DFT results

## Cl adatom on Rh(111)
transition-state theory on RPBE with PBEsol's prefactor results
remark: the same calculation in r2SCAN+rVV10 missed its lab check on barriers; only a scale, as the barrier is under 3 kT
adatom hop rate per path along the easy diffusion direction at 250 °C: 2.6e+11 s⁻¹
adatom hop rate per path along the easy diffusion direction at 400 °C: 4.6e+11 s⁻¹

## isolated Ag adatom on strained Ir(111) (in-plane εxx = εyy = −3%)
transition-state theory on r²SCAN+rVV10 results
remark: not checked against measurements
adatom hop rate per path along the easy diffusion direction at 25 °C: 3.2e+10 s⁻¹

## isolated W adatom on strained Mo(110) (in-plane εxx = εyy = −3%)
transition-state theory on PBEsol with r²SCAN+rVV10's prefactor results
remark: not checked against measurements
adatom hop rate per path along the easy diffusion direction at 25 °C: 2.6 s⁻¹
adatom hop rate per path along the easy diffusion direction at 100 °C: 620 s⁻¹
adatom hop rate per path along the easy diffusion direction at 250 °C: 310000 s⁻¹
adatom hop rate per path along the easy diffusion direction at 400 °C: 9.9e+06 s⁻¹

## a single Au adatom on monolayer WSe2 under 1.5% of biaxial tension
transition-state theory on PBEsol results
remark: the same calculation in r2SCAN+rVV10 missed its lab check on barriers; the prefactor is assumed, and may be tenfold off; only a scale, as the barrier is under 3 kT
adatom hop rate per path along the easy diffusion direction at 250 °C: 1.1e+12 s⁻¹
adatom hop rate per path along the easy diffusion direction at 400 °C: 2.4e+12 s⁻¹